Calculated properties

Within PBEsol ΔSCF on r²SCAN+rVV10 geometries, a surface Hf atom (bonded to 5 O, and to O of the adsorbate; 1.4 Å below the adsorbate-free surface's top heavy atom) beside reacted W(CO)6 (turned into C6H2NO6W (with NH2 from the slab, on Hf)) on aminated monoclinic HfO2(001), with 3.8 bridging NH2 and 3.8 bridging OH per nm² (coverage 0.95 per nm²) (remark: its lab check passed, but had no case like this; the surface is metastable, as it has a lower form; its calibration, in a metal, may not carry over; other products may be lower; less sure for a transition metal in a compound) is found to have a Hf 4f7/2 BE (vs. E_vac of the adsorbate-free surface, one-point calibration to experiment) of 20.36 eV.